Computed values

Crystal; Symmetry; Case; Theory; Surface energy σ [J/m²]
Hf4InC2As; P-6m2; (11-20) surface, 5.0 Å film; PBEsol; 2.35